First-principles data

crystal, case, theory, remark, isotropic ¹⁷O hyperfine coupling [MHz], principal ¹⁷O hyperfine value (smallest in size) [MHz], principal ¹⁷O hyperfine value (middle in size) [MHz], principal ¹⁷O hyperfine value (largest in size) [MHz]
amorphous In-Ga-Zn-O (In:Ga:Zn = 2:3:1), "O atom (neighbours Ga at 2.05 Å (which has 5 O), In at 2.14 Å (5 O), In at 2.16 Å (6 O), In at 2.25 Å (4 O); 5.12 Å from the defect) at an O vacancy holding one H (charge 0; as H on metal; the missing O was bonded to 1 In and 2 Ga; nearest metals In at 2.0 Å, Zn at 2.2 Å, In at 3.1 Å, Ga at 3.2 Å and Ga at 3.2 Å)", LAK on r2SCAN geometries, not checked against measurements; a learned potential made the glass; this form is never the stable one in HSE06, -68.7, -57.0, -57.2, -91.9
amorphous Ga-Zn oxide (Ga:Zn = 2:1), "O atom (neighbours Ga at 1.88 Å (which has 4 O), Ga at 1.89 Å (3 O), Ga at 1.92 Å (4 O); 3.13 Å from the defect) at an O vacancy (charge +1; the missing O was bonded to 3 Ga; nearest metals Ga at 1.8 Å, Ga at 1.8 Å, Ga at 2.6 Å, Ga at 3.5 Å and Ga at 3.5 Å)", LAK on r2SCAN geometries, not checked against measurements; a learned potential made the glass; this form is never the stable one in HSE06, -59.2, -47.4, -47.9, -82.2